Q: What does r²SCAN + one-dimensional multiphonon theory with HSE06 coupling give for a vacancy–arsenic defect pair (V_N–As_N) in gallium mononitride (N↑ − N↓ equivalent to 0 μB at q = +3 and 1 μB at q = +2, higher-lying local minimum at q = +2) (remark: one charge is never the lowest (negative U); one charge would lose its carrier to a band; the repulsion is overstated; such values missed their lab check badly, and real capture can be far faster)?
A: The direct multiphonon capture cross-section at 300 K (hole capture at charge +2) is 1.6e-23 cm².

Q: What does HSE06 + one-dimensional multiphonon theory give for a substitutional iron impurity at the titanium site (Fe_Ti) in anatase titanium(IV) oxide in No. 141 (spin magnetic moments of 5 and 4 μB in charge states -1 and -2, respectively) (remark: such values missed their lab check badly, and real capture can be far faster)?
A: The direct multiphonon capture cross-section at 300 K (electron capture at charge -1) is 2.2e-16 cm², the direct multiphonon capture cross-section at 150 K (electron capture at charge -1) is 7.8e-17 cm², the direct multiphonon capture cross-section at 450 K (electron capture at charge -1) is 5.5e-16 cm², the direct multiphonon capture coefficient at 300 K (electron capture at charge -1) is 2.8e-09 cm³/s and the activation energy of the capture cross-section near 300 K (electron capture at charge -1) is 0.06 eV.

Q: What does HSE06 + one-dimensional multiphonon theory give for interstitial hydrogen (H_i) in 2H-tungsten(IV) sulfide (N↑ − N↓ equivalent to 0 μB at q = +1 and 1 μB at q = 0, higher-lying local minimum at q = +1) (remark: one vibration describes it poorly; such values missed their lab check badly, and real capture can be far faster)?
A: The direct multiphonon capture cross-section at 300 K (hole capture at charge 0) is 1.2e-15 cm², the direct multiphonon capture cross-section at 150 K (hole capture at charge 0) is 1.3e-15 cm², the direct multiphonon capture cross-section at 450 K (hole capture at charge 0) is 1.4e-15 cm², the direct multiphonon capture coefficient at 300 K (hole capture at charge 0) is 1.8e-08 cm³/s and the activation energy of the capture cross-section near 300 K (hole capture at charge 0) is 0.00 eV.

Task: estimate the HISS + one-dimensional multiphonon theory with HSE06 coupling result for a substitutional rhodium impurity at the gallium site (Rh_Ga) in gallium monoarsenide (spin magnetic moments of 0 and 1 μB in charge states +2 and +1, respectively) (remark: one charge would lose its carrier to a band; such values missed their lab check badly, and real capture can be far faster).
Answer: direct multiphonon capture cross-section at 300 K (hole capture at charge +1) 9.2e-17 cm²

Q: What does DD-r²SCAN + one-dimensional multiphonon theory with HSE06 coupling give for a sulfur–platinum defect pair (S_Si–Pt_Si) in elemental silicon (spin magnetic moments of 0 and 1 μB in charge states +2 and +1, respectively) (remark: the carrier changes its orbital on the way; such values missed their lab check badly, and real capture can be far faster)?
A: The direct multiphonon capture cross-section at 300 K (hole capture at charge +1) is 7.2e-17 cm².

Q: What does r²SCAN + one-dimensional multiphonon theory with HSE06 coupling give for a substitutional silver impurity at the silicon site (Ag_Si) in 3C-carborundum (spin magnetic moments of 2 and 1 μB in charge states -1 and -2, respectively) (remark: the spin is unsure; one charge would lose its carrier to a band; such values missed their lab check badly, and real capture can be far faster)?
A: The direct multiphonon capture cross-section at 300 K (electron capture at charge -1) is 2e-18 cm².

Task: estimate the r²SCAN + one-dimensional multiphonon theory with HSE06 coupling result for a substitutional silver impurity at the zinc site (Ag_Zn) in cubic zinc monosulfide (spin magnetic moments of 2 and 1 μB in charge states +1 and 0, respectively) (remark: one charge would lose its carrier to a band; the carrier changes its orbital on the way; depends on the cell's size; such values missed their lab check badly, and real capture can be far faster).
Answer: direct multiphonon capture cross-section at 300 K (hole capture at charge 0) 3e-15 cm²

Task: estimate the r²SCAN + one-dimensional multiphonon theory with HSE06 coupling result for a substitutional rhenium impurity at the indium site (Re_In) in bixbyite diindium trioxide in No. 206 (6-coordinate In site, mean In–O bond length 2.18 Å, spin-only moments 2 μB (charge +2) and 3 μB (charge +1), charge +2 in a higher-lying local minimum) (remark: the host also self-traps holes; from an extrapolated curve; the repulsion is overstated; depends on where the coupling is taken; such values missed their lab check badly, and real capture can be far faster).
Answer: direct multiphonon capture cross-section at 300 K (hole capture at charge +1) 1.3e-21 cm²

Task: estimate the HISS + one-dimensional multiphonon theory with HSE06 coupling result for a substitutional indium impurity at the hafnium site (In_Hf) in ferroelectric orthorhombic hafnium(IV) oxide (spin magnetic moments of 2 and 1 μB in charge states +1 and 0, respectively) (remark: the same atoms are lower as another defect; near or past the s-wave limit, so it only shows fast capture; such values missed their lab check badly, and real capture can be far faster).
Answer: direct multiphonon capture cross-section at 300 K (hole capture at charge 0) 1.6e-14 cm²

Q: What does DD-r²SCAN + one-dimensional multiphonon theory with HSE06 coupling give for Ni on Zr's site in monoclinic ZrO2 in P21/c (net spin 1 μB at charge +1 and 2 μB at charge 0) (remark: the same atoms are lower as another defect; the carrier changes its orbital on the way; the host also self-traps holes; from an extrapolated curve; such values missed their lab check badly, and real capture can be far faster)?
A: The direct multiphonon capture cross-section at 300 K (hole capture at charge 0) is 7.1e-16 cm².

Task: estimate the DD-r²SCAN + one-dimensional multiphonon theory with HSE06 coupling result for an oxygen vacancy (V_O) in α-quartz germanium(IV) oxide (N↑ − N↓ equivalent to 1 μB at q = +1 and 0 μB at q = 0, higher-lying local minimum at q = 0) (remark: one charge is never the lowest (negative U); such values missed their lab check badly, and real capture can be far faster).
Answer: direct multiphonon capture cross-section at 300 K (electron capture at charge +1) 4.9e-16 cm²

Task: estimate the r²SCAN + one-dimensional multiphonon theory with HSE06 coupling result for a hydrogen–vacancy defect pair (H_i–V_Ga) in monoclinic gallium sesquioxide (gallium site having 4 oxygen neighbours, mean distance 1.84 Å, excess of spin-up over spin-down worth 2 μB at charge +2 and 1 μB at charge +1) (remark: the same atoms are lower as another defect; one vibration describes it poorly; from an extrapolated curve; other routes probably dominate; such values missed their lab check badly, and real capture can be far faster).
Answer: direct multiphonon capture cross-section at 300 K (electron capture at charge +2) 2.7e-16 cm²

Task: estimate the HISS + one-dimensional multiphonon theory with HSE06 coupling result for a vacancy–gallium defect pair (V_O–Ga_Al) in sapphire (aluminum(III) oxide) (spin magnetic moments of 1 and 0 μB in charge states +1 and 0, respectively) (remark: one charge is never the lowest (negative U); such values missed their lab check badly, and real capture can be far faster).
Answer: direct multiphonon capture cross-section at 300 K (hole capture at charge 0) 5.8e-22 cm²

Q: What does HSE06 + one-dimensional multiphonon theory give for a silicon–magnesium defect pair (Si_N–Mg_Si) in β-trisilicon tetranitride (nitrogen site having 3 silicon neighbours, mean distance 1.73 Å, excess of spin-up over spin-down worth 0 μB at charge +1 and 1 μB at charge 0) (remark: other routes probably dominate; such values missed their lab check badly, and real capture can be far faster)?
A: The direct multiphonon capture cross-section at 300 K (electron capture at charge +1) is 7.8e-21 cm², the direct multiphonon capture cross-section at 150 K (electron capture at charge +1) is 3.9e-21 cm², the direct multiphonon capture cross-section at 450 K (electron capture at charge +1) is 2.4e-20 cm², the direct multiphonon capture coefficient at 300 K (electron capture at charge +1) is 1.1e-13 cm³/s, the activation energy of the capture cross-section near 300 K (electron capture at charge +1) is 0.05 eV and the direct multiphonon capture cross-section at 300 K (hole capture at charge 0) is 1.4e-24 cm².

Q: What does HISS + one-dimensional multiphonon theory with HSE06 coupling give for a substitutional chromium impurity at the lanthanum site (Cr_La) in hexagonal lanthanum sesquioxide (spin magnetic moments of 1 and 2 μB in charge states +2 and +1, respectively) (remark: the host also self-traps holes; such values missed their lab check badly, and real capture can be far faster)?
A: The direct multiphonon capture cross-section at 300 K (hole capture at charge +1) is 3e-17 cm².

Task: estimate the HSE06 + one-dimensional multiphonon theory result for a vacancy of Y in cubic Y2O3 in Ia-3 (on the Y site with 6 O neighbours at a mean 2.28 Å, net spin 1 μB at charge -2 and 0 μB at charge -3) (remark: one charge is never the lowest (negative U); the carrier changes its orbital on the way; the host also self-traps holes; from an extrapolated curve; near or past the s-wave limit, so it only shows fast capture; such values missed their lab check badly, and real capture can be far faster).
Answer: direct multiphonon capture cross-section at 300 K (hole capture at charge -3) 4.8e-14 cm², direct multiphonon capture cross-section at 150 K (hole capture at charge -3) 6.7e-14 cm², direct multiphonon capture cross-section at 450 K (hole capture at charge -3) 4.2e-14 cm², direct multiphonon capture coefficient at 300 K (hole capture at charge -3) 3.3e-07 cm³/s and activation energy of the capture cross-section near 300 K (hole capture at charge -3) -0.01 eV